DFT results

AlCuGa4Te8 (P-42m), neutral antisite copper on the gallium sublattice (CuGa), 28-atom cell by r2SCAN → mean outward relaxation of the nearest neighbours around the defect -0.079 Å, maximum atomic displacement in the host lattice 0.116 Å